| Formula | Symmetry | System | Method | Remark | Result | experiment |
|---|---|---|---|---|---|---|
| Ti5NbNi6 | Immm, no. 71 | - | rVV10 | doubtful: it includes the strain energy of another functional's geometry | formation energy -0.35 eV per atom | - |
| PtNiGe2 | Pm, no. 6 | - | LAK | - | density of states within about 0.4 eV of the Fermi level 0.293 states/eV per atom | - |
| iron digermanide | P4/mmm, no. 123 | FM | MS0 | - | density of states within about 0.4 eV of the Fermi level 0.371 states/eV per atom; spin polarisation near the Fermi level -15.97 %; largest spin moment on one atom 1.885 μB | FeGe2 (I4/mcm): ordered moment = 1 μB (for Fe, 4.2 K, approximate) |
| TaAl8 | I4/mmm, no. 139 | - | HISS+SOC | - | calculated band gap 0.00 eV | - |